crystal & symmetry & case & theory & remark & formation energy [eV per atom] & lab value \\
\hline
MoN$_2$Ru$_2$Ti & P4mm, #99 & - & PET-OMat-S (machine-learned potential) & - & 0.12 & - \\
O$_6$Sr$_2$TiZr & Pmm2, #25 & - & r²SCAN & - & -3.53 & - \\
BaOPbS & R3m, #160 & - & LDA & doubtful: it includes the strain energy of another functional's geometry & -1.63 & - \\
LiSr3NbO6 & R-3c & - & PBE & - & -2.76 & - \\
Bi$_3$K$_4$ & Cmcm, #63 & - & PBE & - & -0.36 & - \\
MnScSi & P$\bar{6}$2m, #189 & ferromagnetic configuration & PBE & - & -0.63 & - \\
CNNbTa & P4/mmm, #123 & - & PBEsol & - & -0.91 & - \\
monoclinic AlGaIn2N4 & No. 6 & - & rVV10 & doubtful: it includes the strain energy of another functional's geometry & -0.39 & - \\
PtReS$_3$Se & P3m1, #156 & - & PBE & doubtful: it includes the strain energy of another functional's geometry & -0.05 & - \\
Co$_2$Ga$_6$Tm$_3$Y & P6$_3$/mmc, #194 & - & PBE & - & -0.59 & - \\
Fe$_2$K$_4$O$_5$ & P2$_1$/c, #14 & - & PBE+U & - & -1.73 & - \\
CO$_8$SiSn$_2$ & P3m1, #156 & - & r²SCAN & doubtful: it includes the strain energy of another functional's geometry & -1.52 & - \\
ZrSe2 & Pca21 & - & PBEsol & - & -1.24 & - \\
Ge$_2$Ni$_2$Ru$_3$Si$_3$ & Cmmm, #65 & - & PBE+D3(BJ) & - & -0.47 & - \\
CN$_2$TaW$_2$ & P3m1, #156 & - & PBEsol & - & -0.58 & - \\
TiRuFe2O6 & R3 & - & PBEsol & - & -1.79 & - \\
CdO$_3$Sn & C2/m, #12 & - & SevenNet-l3i5 (machine-learned potential) & - & -1.35 & - \\
IrRu$_5$ & P$\bar{6}$m2, #187 & - & TPSS & doubtful: it includes the strain energy of another functional's geometry & -0.01 & - \\
Hf$_2$InN$_5$Sc$_2$ & R$\bar{3}$m, #166 & - & r²SCAN & doubtful: it includes the strain energy of another functional's geometry & -1.74 & - \\
CaFe$_4$O$_8$Zn & R3m, #160 & - & LDA & doubtful: it includes the strain energy of another functional's geometry & -1.87 & - \\
VB2O4F & P32 & - & PBE+U & - & -2.75 & - \\
LiO$_5$TiW & Amm2, #38 & - & r²SCAN & doubtful: it includes the strain energy of another functional's geometry & -2.65 & - \\
HfSi$_4$Ta$_3$ & Pm, #6 & - & PBE & doubtful: it includes the strain energy of another functional's geometry & -0.49 & - \\
MgCdW2O6 & Pmn21 & - & PBE & doubtful: it includes the strain energy of another functional's geometry & -1.71 & - \\
Pb2OF5 & C2/m & - & PBEsol & - & -1.83 & - \\
Cu$_2$Se$_4$SnZn & Aem2, #39 & - & PET-OMat-S (machine-learned potential) & - & -0.34 & Cu2Se4SnZn (I-4): formation enthalpy -391.91 kJ/mol (298 K, calorimetry from elements) \\
MoReTe4 & P-6m2 & - & r²SCAN & doubtful: it includes the strain energy of another functional's geometry & -0.04 & - \\
Ta3Mo3C4 & P3m1 & - & PET-OMat-S (machine-learned potential) & - & -0.31 & - \\
GeP$_8$Si$_5$ & Pm, #6 & - & PBE & - & 0.06 & - \\
BrCsI$_2$Sn perovskite & P4/mmm, #123 & - & r²SCAN & - & -1.27 & - \\
O$_6$RuSnSr$_2$ & P4/mcc, #124 & - & PBE & - & -1.97 & - \\
SnSiO4 & P-421m & - & PBE & doubtful: it includes the strain energy of another functional's geometry & -1.87 & - \\